First-principles data

r²SCAN+rVV10 predicts that I41/amd Sn(100) on C2/m Ni3Sn4(001) has an interfacial work of separation of 1.41 J/m2, a minimum distance across the interface d_min of 2.55 Å and a contact potential difference Φ(Sn) − Φ(Ni3Sn4) of -0.268 eV.

r²SCAN+rVV10 gives Sn(100) (I4_1/amd) on top of Ca2ZnN2(110) (I4/mmm) a minimum distance across the interface d_min of 2.33 Å and an interface dipole Δ of 1.31 eV.

r²SCAN+rVV10 with HSE06 band edges gives the 2D heterostructure ZrS2/PtTeS (remark: this method failed a lab check: barrier for holes) a valence band offset of PtTeS with respect to ZrS2 of 0.497 eV.

r²SCAN+rVV10 with HSE06 band edges predicts that Fm-3m KCl(110) on P-31m CaSb2O6(11-20) has a valence band offset of KCl with respect to CaSb2O6 of 0.195 eV and a conduction band offset of KCl with respect to CaSb2O6 of 1.99 eV.

r2SCAN gives the Eu–SiGe(100) interface a γ_int of -1.10 J/m2.

r²SCAN+rVV10 gives the interface between Rh(001) and rhombohedral perovskite-type LaAlO3(10−10) (remark: this method failed a lab check: a work of adhesion's change between two substrates) an interfacial work of separation of 1.52 J/m2, a work of adhesion (capped at twice the metal surface energy) of 1.52 J/m2 and a Young contact angle θ_Y of 120 °.

r²SCAN+rVV10 predicts that Ti2AlN(0001) (P6_3/mmc) on top of MnPS3(001) (C2/m) has a minimum distance across the interface d_min of 2.33 Å and an interface dipole Δ of -0.650 eV.

r²SCAN+rVV10 predicts that ThGe(100) (Fm-3m) on top of NbN(100) (Fm-3m) has an interfacial work of separation of 1.97 J/m2, a minimum distance across the interface d_min of 2.43 Å and a contact potential difference Φ(ThGe) − Φ(NbN) of 0.732 eV.

r²SCAN+rVV10 with HSE06 band edges predicts that the Ge(110) (Fd-3m)/CaIn2P2(10-10) (P6_3/mmc) heterojunction, fit 2 has a valence band offset of Ge with respect to CaIn2P2 of -0.0732 eV and a conduction band offset of Ge with respect to CaIn2P2 of -0.544 eV.

r²SCAN+rVV10 predicts that SiO2(001) (P4_12_12) on top of TaON(100) (P2_1/c) has an interfacial work of separation of 2.93 J/m2, a minimum distance across the interface d_min of 1.65 Å and an interface dipole Δ of 1.10 eV.

r²SCAN+rVV10 gives TaC(100) (Fm-3m) on top of AgI(110) (F-43m) (remark: this method failed a lab check: work of separation) an interfacial work of separation of 0.688 J/m2.

r²SCAN+rVV10 with HSE06 band edges predicts that the 2D heterostructure BiOCl/WSTe (remark: unreliable, as it has next to no gap) has a conduction band offset of BiOCl with respect to WSTe of -1.60 eV.

r²SCAN+rVV10 gives Pm-3m MgPd(100) on P4/nmm Ba2OTe(001) a minimum distance across the interface d_min of 2.70 Å and an interface dipole Δ of 2.36 eV.

r²SCAN with HSE06 band edges predicts that SrSi on SiGe(001) has a Schottky barrier height for electrons of 0.680 eV and a Schottky barrier height for holes of 0.354 eV.

r²SCAN+rVV10 predicts that Im-3m Nb(110) on Cmc21 BaZnF4(010) (remark: this method failed a lab check: work of separation) has an interfacial work of separation of 0.640 J/m2.

an estimate of the branch point (r²SCAN) gives CdBeS2 (space group Pna2_1) a charge neutrality level (CNL) measured from the top of the valence band of 1.66 eV.

r²SCAN+rVV10 predicts that LaSb5O12(10-14) (R-3m) on top of BaSnO3(110) (Pm-3m) has an interfacial work of separation of 1.25 J/m2, a minimum distance across the interface d_min of 1.96 Å and an interface dipole Δ of 0.823 eV.

r²SCAN+rVV10 gives NiGe(001) (Pnma) on top of TlI(010) (Cmcm) (remark: this method failed a lab check: work of separation) an interfacial work of separation of 0.541 J/m2.

r²SCAN+rVV10 with HSE06 band edges predicts that the TlInSe2(100) (I4/mcm)/Ag3PSe4(010) (Pmn2_1) heterojunction has a valence band offset of TlInSe2 with respect to Ag3PSe4 of -0.126 eV and a conduction band offset of TlInSe2 with respect to Ag3PSe4 of -0.505 eV.

r²SCAN+rVV10 with HSE06 band edges gives Pm-3m PrCd(110) on Pnma SrY2O4(101) (remark: this method failed a lab check: a barrier's change between two metals on one substrate; 4f levels left out) a Schottky barrier height for electrons of 1.31 eV and a Schottky barrier height for holes of 3.99 eV.

r²SCAN+rVV10 with HSE06 band edges predicts that CuSe2(010) (Pnnm)/Cu2O(110) (Pn-3m) (remark: this method failed a lab check: a barrier's change between two metals on one substrate) has a Schottky barrier height for electrons of 1.11 eV and a Schottky barrier height for holes of 0.843 eV.

r²SCAN+rVV10 predicts that Cu(100) (Fm-3m) on top of CoAsS(010) (Pca2_1) (remark: this method failed a lab check: work of separation) has an interfacial work of separation of 1.96 J/m2.

r²SCAN+rVV10 with HSE06 band edges predicts that the interface between Pt(001) and La-terminated X1 oxyorthosilicate-type La2SiO5(010) has a Schottky barrier height for electrons of 3.43 eV.

r²SCAN+rVV10 predicts that the interface between Ru(0001) and SnO2-terminated cubic perovskite-type BaSnO3(001) (remark: this method failed a lab check: a work of adhesion's change between two substrates) has an interfacial work of separation of 2.03 J/m2, a work of adhesion (capped at twice the metal surface energy) of 2.03 J/m2 and a Young contact angle θ_Y of 112 °.